## tungsten (space group Im-3m), ordered alloy with Au substituting for 1 of 16 W atoms, neutral W15Au cell of symmetry Pm-3m, in tension along [100], other stresses relaxed
DFT-r2SCAN results
distance between the W-W neighbours that the load stretches most (at 12.5% tensile strain): 3.697 Å
distance between the W-W neighbours that the load stretches most (at 15% tensile strain): 3.784 Å
distance between the W-W neighbours that the load stretches most (at 16.3% tensile strain): 3.826 Å
distance between the W-W neighbours that the load stretches most (at 17.5% tensile strain): 3.859 Å
distance between the W-W neighbours that the load stretches most (at 18.1% tensile strain): 3.859 Å
distance between the W-W neighbours that the load stretches most (at 18.8% tensile strain): 3.855 Å